rev-vdW-DF2 run on a 6-atom Rh cluster on β-Si3N4(10-10) with 4.5 NH2 and 4.5 NH per nm², lowest form found, unreacted with the surface (remark: the same calculation in r2SCAN+rVV10 missed its lab check; an atom lies within the surface; may include a change of the surface itself) finished: binding energy per atom against isolated adatoms (positive if bound) = 1.65 eV
rev-vdW-DF2 run on (10-10) face of AlN whose topmost Al atoms each carry one NH2 and whose topmost N atoms each carry one H, band of the Si-N stretch of NH bonded to Al and Si (mixed with the skeletal bend at Si bonded to three C and N; one mode per cell) at the reacting site after the step N-H* + SiMe3(NMe2) → N-SiMe3* + HNMe2, 0.9 nm² cell (remark: the product may have lower forms) finished: mean length of the stretching bonds = 1.750 Å
HSE06 on r2SCAN+rVV10 geometries run on wurtzite ZnO with Co on 8.33% of the cation sites, stress-free, one quasi-random Zn44Co4O48 cell, lowest unconstrained path found for polarization reversal in 48 formula units (remark: not checked against measurements; a structure has almost no gap, so the k-mesh may be too coarse) finished: switching barrier = 55.0 meV per formula unit
ωB97M-V/SMD//B3LYP-D4 run on intermediate 2 of the aqueous Si(OH)3-Ge(GeH3)3 + HF reaction (Si-Ge bond breaking, cluster model of SiGe), 3 further explicit waters, etchant at 1 mol/L, associative path; at this point: with the bond broken and a new group on the center finished: intrinsic atomic orbital charge on the central Si = 2.00 e, intrinsic atomic orbital charge on the leaving Ge = -0.46 e, Si-F Wiberg bond order (new bond) = 0.62
r2SCAN with HSE06 band edges run on AlInP2 [P-4m2], Ta_i center, in the growth that favours it most, with chemical potentials relative to the elements of -1.29 eV for Ta (remark: a lower state may be missing; an unsure finite-size correction; not checked against measurements) finished: formation energy with Fermi level at valence band top (charge +5) = 2.23 eV, formation energy with Fermi level at valence band top (charge +4) = 2.21 eV, formation energy with Fermi level at valence band top (charge +3) = 2.55 eV
DD-r2SCAN + one-dimensional multiphonon theory with HSE06 coupling run on cubic BAs [F-43m], H_i center, net spin 1 μB at charge 0 and 0 μB at charge -1, in a metastable form at charge 0 (remark: from an extrapolated curve; such values missed their lab check badly, and real capture can be far faster) finished: direct multiphonon capture cross-section at 300 K (electron capture at charge 0) = 5.5e-20 cm²
PBEsol on r2SCAN geometries run on AlV2C [P6_3/mmc], antimony diffusion by exchange with a vacancy, on Al's site, paired with a vacancy of Al (remark: not checked against measurements; activation energies built on it missed their lab check) finished: migration barrier (within the (001) plane) = 0.88 eV, top of the highest hop in which the guest moves (above the lowest guest-vacancy pair) = 0.58 eV
r2SCAN+rVV10 run on hydroxylated m-HfO2(001) with 7.6 bridging OH/nm², band of the O-H stretch of weakly hydrogen-bonded OH bonded to two Hf (one mode per cell) at the reacting site before the step O-H* + (O)2HfCl2* → (O)3HfCl* + HCl (earlier: HfCl4 binds at O-H and loses Cl as HCl, then the grafted group loses Cl as HCl to another O-H; one surface proton had also moved), 1.1 nm² cell (remark: such values missed their lab check in r2SCAN+rVV10; rough for a hydrogen-bonded group) finished: anharmonic wavenumber (Morse estimate) = 3596 cm-1
rev-vdW-DF2 run on Hf(NH2)I3 adsorbed on the Hf/N-terminated HfN(100) surface finished: N-H bond length within the adsorbate = 1.03 Å
r2SCAN molecular dynamics run on initially bare amorphous InGaZnO4, then modified (added HCl: 6.0 per nm²), recoil ejection of ZnCl from the surface, kick along the outward normal to the group ZnCl as a whole, which has 1 Zn-O and 2 Zn-Cl bonds to the surface and whose Zn lies 1.76 Å below the highest atom, 1.16 nm² cell at 0 K (remark: not checked against measurements; a learned potential made the glass) finished: outward kinetic energy left to the ZnCl2 once it has escaped (estimated after a recoil of 5.079 eV) = 0.24 eV, outward kinetic energy left to the ZnCl2 once it has escaped (estimated after a recoil of 5.449 eV) = 0.39 eV, outward kinetic energy left to the ZnCl2 once it has escaped (estimated after a recoil of 7.072 eV) = 1.20 eV, outward kinetic energy left to the ZnCl2 once it has escaped (estimated after a recoil of 9.028 eV) = 2.44 eV
PBEsol ΔSCF on r2SCAN+rVV10 geometries run on Si(100)-(2×1) with one NH2 and one H coadsorbed on each dimer in a non-alternating arrangement along the row, O atom (bonded to 2 Si of the surface; O-surface Si 1.65 to 1.67 Å) of reacted RuO4 (split into ORu (on Si) and 3 × O (on Si)), coverage 0.85 per nm² (remark: not checked against measurements; other products may be lower) finished: core-level O 1s binding-energy shift (relative to O bonded to Ru in gaseous RuO4) = -3.99 eV
DFT-r2SCAN run on amorphous oxide with a metal composition of In:Ga:Zn = 3:1:2, Ga atom (neighbours O at 1.85, 1.94, 1.97, 1.99 and 2.04 Å; nearest metal Ga at 2.84 Å; 4.25 Å from the defect) at an O vacancy with one H 3.6 Å away (charge 0; as H on metal; the missing O was bonded to 3 In and 1 Ga; the metals nearest to the vacant site are Zn at 1.7 Å, Ga at 1.8 Å, In at 2.5 Å, Zn at 2.9 Å and Zn at 3.5 Å) (remark: not checked against measurements; a learned potential made the glass; this method's Ga and In couplings were 30 to 70% too small in two measured radicals; the isotropic part lacks core polarization; this form is never the stable one in HSE06) finished: isotropic ⁶⁹Ga hyperfine coupling = 51.9 MHz, principal ⁶⁹Ga hyperfine value (smallest in size) = 50.0 MHz, principal ⁶⁹Ga hyperfine value (middle in size) = 50.4 MHz, principal ⁶⁹Ga hyperfine value (largest in size) = 55.3 MHz
binary-encounter-Bethe (BEB) theory on G0W0 levels//ωB97X-D3(BJ) run on gaseous Ti(SiH3)(NMe2)3, name: tris(dimethylamido)(silyl)titanium (remark: not checked against measurements) finished: peak total electron-impact ionization cross section = 35.6 Å², electron energy at the peak of the ionization cross section = 70 eV
transition-state theory with Eckart tunneling on r2SCAN-D4//ωB97X-D3(BJ) run on gas-phase addition of HF to WOCl4 to form W(OH)Cl4F (remark: not checked against measurements; may be far slower at low pressure) finished: log10 of the rate constant in cm³ molecule⁻¹ s⁻¹ (100 °C, high-pressure limit) = -20.7, log10 of the rate constant in cm³ molecule⁻¹ s⁻¹ (200 °C, high-pressure limit) = -19.1, log10 of the rate constant in cm³ molecule⁻¹ s⁻¹ (300 °C, high-pressure limit) = -18.1, log10 of the rate constant in cm³ molecule⁻¹ s⁻¹ (400 °C, high-pressure limit) = -17.3
RPBE//rev-vdW-DF2 run on *CH3CHO → *CH3CO + *H on NiAl(100) (Al-terminated) finished: activation barrier from the adsorbed reactant = 0.56 eV, energy of the transition state relative to the gas-phase reactant = -1.08 eV
r2SCAN with HSE06 band edges run on MgZn7Se8 [F-43m], Ni on Zn's site, an ordered alloy, on the 24g site with 4 Se neighbours at a mean 2.46 Å (remark: a further charge may be stable; this method missed its lab check) finished: highest stable charge = 1 e, lowest stable charge = -1 e